Simulation summary

- MnZr4 (I4/m, tetragonal), (1 0 1) face, film 8.9 angstroms in thickness: vdW-DF-C09 (remark: doubtful: it includes the strain energy of another functional's geometry) γ_surf 2.35 J/m^2
- PtIrGe2 (P2_1/m, monoclinic), (0 0 1) face, film 12.4 angstroms in thickness: HSE06 hybrid DFT (remark: doubtful: it includes the strain energy of another functional's geometry) γ_surf 1.72 J/m^2
- ordered CoIn0.2Al0.8 (P4/mmm, tetragonal), (1 1 0) face, film 4.0 angstroms in thickness: PBEsol+SOC γ_surf 2.18 J/m^2
- Cu2La2CaO6 (I4/mmm, tetragonal), (1 0 1) face, film 11.1 angstroms in thickness: vdW-DF3-opt1 (remark: doubtful: it includes the strain energy of another functional's geometry) γ_surf 1.15 J/m^2
- V3Ti (Cmcm, orthorhombic), (0 0 1) face, film 4.2 angstroms in thickness: DFT (PBEsol) γ_surf 2.28 J/m^2
- MoTi5 (P-1, triclinic), (0 0 1) face, film 6.6 angstroms in thickness: r²SCAN+SOC γ_surf 2.00 J/m^2
- CuCaAs (P-62m, hexagonal), (10-10) face, film 5.8 angstroms in thickness: r²SCAN+D4 (remark: doubtful: it includes the strain energy of another functional's geometry) γ_surf 1.20 J/m^2
- SnGeSeTe (Cc, monoclinic), (0 1 0) face, film 4.2 angstroms in thickness: HISS (remark: doubtful: it includes the strain energy of another functional's geometry) γ_surf 0.13 J/m^2
- SnVTi2 (P4/mmm, tetragonal), (1 1 0) face, film 9.3 angstroms in thickness: DFT-LDA (remark: doubtful: it includes the strain energy of another functional's geometry) γ_surf 1.87 J/m^2
- Sr4Ag (I4/m), (001) surface, 4.0 Å film: DFT (PBEsol) γ_surf 0.49 J/m^2
- NiRu4 (Immm, orthorhombic), (0 1 0) face, film 5.5 angstroms in thickness: DFT-LDA (remark: doubtful: it includes the strain energy of another functional's geometry) γ_surf 3.69 J/m^2
- Ni6Pd (R-3m, rhombohedral), (11-20) face, film 3.8 angstroms in thickness: MEAM (force field) γ_surf 1.85 J/m^2